Calculated properties

| Compound | Space group | System | Method | Atomic volume [Å3/atom] |
|---|---|---|---|---|
| Al<sub>4</sub>NPAs<sub>2</sub> | R3m, rhombohedral | - | PET-OMAD-S (machine-learned potential) | 18.9 |
| Zr<sub>2</sub>HfO<sub>6</sub> | I4/mmm, tetragonal | at a pressure of 3 GPa | vdW-DF-cx | 10.8 |